{"formula": "Hg5S2Se2Te", "sg": "I-4m2", "case": "Imm2 ordered phase, 57% dissimilar pairs", "xc": "HSE06", "remark": "doubtful: it includes the strain energy of another functional's geometry", "E − E(Imm2 order, 29% unlike pairs) [meV/atom]": -1.312}
{"formula": "Sn2Si5Ge7", "sg": "Imm2", "case": "Imm2 ordered phase, 43% dissimilar pairs", "xc": "PET-OMAD-S (machine-learned potential)", "E − E(Imm2 order, 29% unlike pairs) [meV/atom]": 1.679}